- C19H31ClN2O (P1, triclinic): DFT-HSE06 calculated VBM–CBM gap 5.7 eV
- CrCu2O24P6Ti3 (P1, triclinic): r2SCAN+U number of electrons in occupied 3d states per Cu atom 9.5, occupied Cu 3d band centre relative to EF -2.80 eV, number of electrons in occupied 3d states per Cr atom 4.0, occupied Cr 3d band centre relative to EF -3.21 eV, number of electrons in occupied 3d states per Ti atom 1.9, occupied Ti 3d band centre relative to EF -5.78 eV
- CrCuO12V4 (C2, monoclinic): r2SCAN+U net magnetization 0.2 μ_B/atom
- AgAu2In3Y3 (P-62m, hexagonal): DFT-r2SCAN CIE L* 78, CIE a* 6, b* 5, C* 8
- AgF2O2V (P2_1/m, monoclinic): DFT-r2SCAN ΔEf -2.2 eV/atom
- Ga4La2Pd3Sc (P-4m2, tetragonal): DFT-r2SCAN nearest-neighbour Pd–Ga distance 2.51 Å, nearest-neighbour Sc–Ga distance 2.75 Å, nearest-neighbour La–Ga distance 3.27 Å
- AlIO6Sr (P-31c, trigonal): DFT-r2SCAN principal EFG component Vzz at the O site 13.7 ×10²¹ V/m², O quadrupolar asymmetry parameter ηQ 0.22, absolute value of the nuclear quadrupole coupling constant of oxygen 8.49 MHz, highest zero-field quadrupole resonance frequency of the O nuclei 2.52 MHz
- AsAuSc2 (Cmcm, orthorhombic): DFT-r2SCAN volumetric mass density 7.29 g/cm3